We ran r²SCAN+U on a (11-20)-oriented surface of barium manganese fluoride (BaMnF6) (R-3m, No. 166) and found that its surface energy σ is 0.30 J m⁻².

We ran DFT-r2SCAN on Mo2O5Si (R-3, No. 148) and found that its volume is 11.8 Å³ per atom.

When cubic Laves phase HoIr2 is calculated with r²SCAN, quasi-harmonic to first order, the average linear CTE at 300 K (r2SCAN) is 7.8 ×10⁻⁶ K⁻¹, the average linear thermal expansion coefficient from 300 to 1000 K calculated with r2SCAN is 8.1 ×10⁻⁶ K⁻¹, the mode-averaged Grüneisen parameter at 300 K calculated with the r²SCAN functional is 2.20 and the r2SCAN thermal pressure coefficient at 300 K is 5.09 MPa/K.

We ran DFT-r2SCAN on INSi (Pca2_1, No. 29) and found that its formation enthalpy is -0.83 eV per atom.

When In2IrO5 (C2/m) is calculated with DFT-r2SCAN, the formation enthalpy is -1.42 eV per atom.

When a (02-1)-oriented surface of cobalt nickel aluminum silicide (Co3NiAlSi3) (P1, No. 1) (no spin) is calculated with DFT-r2SCAN, the surface energy σ is 2.27 J m⁻².

When titanium vanadium sulfide (TiVS2) (P-3m1, No. 164) (double counting: fixed, kelvin: 600) is calculated with r²SCAN+DMFT at 600 K with a fixed double counting, paramagnetic, the paramagnetic DMFT band gap is 0.0 eV.

We ran DFT-r2SCAN on Pt9Si (P-62m) and found that its theoretical density is 18.49 g/cm^3, its E_compound − E_competing phases is 105 meV per atom, its atomisation energy per atom is 5.72 eV per atom and its N(EF) is 0.99 per eV per atom.

We ran DFT-r2SCAN on calcium niobium oxide (Ca3NbO5) (P2_1/c, No. 14) and found that its formation enthalpy is -3.09 eV per atom.

We ran r²SCAN+U on a (001)-oriented surface of inverse spinel Fe2MnO4 (P4_122, No. 91) (remark: may be polar) and found that its surface energy σ is 1.19 J m⁻².

We ran DFT-r2SCAN on Ba3Ta4O12 (P4/mmm) and found that its volume is 13.9 Å³ per atom.

When strontium thorium hydride (SrTh2H6) (P4/nmm, No. 129) is calculated with DFT-r2SCAN, the bulk modulus B is 66 GPa.

We ran DFT-r2SCAN on intermetallic MnPd3Au5 (Imm2, No. 44) (remark: the magnetic order is undecided) and found that its highest magnetic moment on any atom is 4.30 μB, its magnetic polarization J is 0.37 T, its absolute spin polarisation at the Fermi level is 0.00 % and its energy gain of the FM state over the most stable alternative spin configuration is 6 meV per magnetic atom.

We ran AFQMC on cohesion (against r²SCAN) on CN2O2Y2 (Immm, No. 71) and found that its change in cohesive energy on going from DFT to auxiliary-field QMC is 0.02 eV per atom.

When silver aluminum titanium oxide (AgAlTi2O6) (P31m, No. 157) is calculated with DFT-r2SCAN, the volume is 10.7 Å³ per atom.

When Mn2TiSn (Fm-3m) is calculated with DFT-r2SCAN, the total magnetic moment per atom is 1.28 μB/atom.

When Ba2CuInS4 (P21/m) is calculated with DFT-r2SCAN, the theoretical minimum vertical gap between the valence and conduction bands is 0.89 eV.

We ran LAK on P6Si7Zn3 (P-42m, No. 111) and found that its total magnetic moment per atom is 0.00 μB/atom.

When sodium nickel oxide (NaNi4O8) (C2/m, No. 12) is calculated with DFT-r2SCAN, the bulk modulus B is 66 GPa.

When OSe3Zr2 (Ibam, No. 72) is calculated with r²SCAN+rVV10, the total magnetic moment per atom is 0.00 μB/atom.

We ran DFT-r2SCAN on magnesium vanadium oxide (MgVO2) (P2_1/c, No. 14) and found that its total magnetic moment per atom is 0.00 μB/atom.

We ran DFT-r2SCAN on a (10-12)-oriented surface of niobium chromium gallium carbide (NbCr2GaC2) (P6_3/mmc, No. 194) and found that its surface energy σ is 2.10 J m⁻².

We ran DFT-r2SCAN on intermetallic ErMo3 (P2_1/c, No. 14) and found that its volume is 19.0 Å³ per atom.

When tin molybdenum selenide (SnMo2Se5) (P-1, No. 2) is calculated with r²SCAN+rVV10, the volume is 22.6 Å³ per atom.

When intermetallic CoAl2 (Pnma, No. 62) is calculated with the RPA on formation and cohesion (on r²SCAN's orbitals), the cohesive energy in the random-phase approximation is 3.92 eV per atom.

We ran DFT-HSE06 on cesium iron oxide (CsFeO2) (I-42d, No. 122) and found that its theoretical minimum vertical gap between the valence and conduction bands is 4.87 eV, its theoretical density is 4.94 g/cm^3 and its E_compound − E_competing phases is -116 meV per atom.

We ran r²SCAN+rVV10 on niobium cobalt phosphide (NbCo3P2) (Pm, No. 6) and found that its theoretical band gap is 0.00 eV.

We ran r²SCAN+rVV10 on a (001)-oriented surface of ordered Cs0.5Rb0.5Cu2F6 (I-4m2, No. 119) and found that its surface energy σ is 0.66 J m⁻².

We ran r²SCAN+rVV10 on AgF5N4Ni2 (I4/mmm, No. 139) and found that its bulk modulus B is 26 GPa.

We ran DFT-r2SCAN on zinc gallium tin oxide (ZnGa2SnO6) (P6_3mc, No. 186) (no spin) and found that its formation enthalpy is -1.91 eV per atom.

When Au2Bi2CeEuO12SrY (P1, No. 1) is calculated with DFT-r2SCAN (remark: the magnetic order is undecided), the highest magnetic moment on any atom is 6.00 μB, the magnetic polarization J is 0.24 T and the energy gain of the FM state over the most stable alternative spin configuration is 0.0 meV per magnetic atom.

When B2CaO4 (P2_1, No. 4) is calculated with DFT-r2SCAN, the bulk modulus B is 173 GPa.